DFT results

rhombohedral PdAu (R$\bar{3}$m, No. 166); RPBE (remark: on (01−12)); RPBE electric double-layer capacitance: 13.8 μF/cm²; DFT-RPBE potential of zero charge (pzc): 0.46 V
hexagonal Pd$_{2}$BiTe (P$\bar{6}$m2, No. 187); RPBE (remark: on (11−22)); RPBE electric double-layer capacitance: 15.3 μF/cm²; DFT-RPBE potential of zero charge (pzc): -0.45 V